Simulation summary

We ran evGW0@r2SCAN on Al4PAsSb2 (space group I-42m) and found that its calculated minimum direct band gap is 1.756 eV.

When C₁₄H₈S₆ (space group P2₁/c) (P = 4 GPa) is calculated with DD-RSH-CAM, the calculated minimum direct band gap is 2.366 eV.

We ran HSEsol on NaScSe₂ (space group P3m1) and found that its calculated minimum direct band gap is 3.055 eV and its harmonic average of the effective mass of holes over crystal directions is 0.404 m0.

As measured, MgSe (zinc blende, F-43m) has a band gap of 4.05 eV (300 K). When magnesium selenide (MgSe) (space group I-43m) is calculated with r²SCAN, the calculated minimum direct band gap is 3.604 eV.